Computed values

According to PBEsol+D3(BJ), CdBe$_{3}$Se$_{4}$ (P$\bar{4}$3m, cubic) (remark: doubtful: it includes the strain energy of another functional's geometry) has an energy of mixing from BeSe and CdSe in the F-43m structure of 57.99 meV/atom.